Task: estimate the HSE06 result for Sb8Te9 (R-3m) (remark: without spin-orbit coupling).
Answer: calculated band gap 0.07 eV

Q: What does r²SCAN give for RbHfF5 (Cmce)?
A: The net moment is 0.00 μB/atom.